r2SCAN+rVV10 predicts that InAl3Te4 in P63mc has a magnetic moment per atom of 0.0 μB/atom.
DFT (r2SCAN) predicts that the (111) face of GeW2O8 in P2/c has an E_surf of 0.5 J m-2.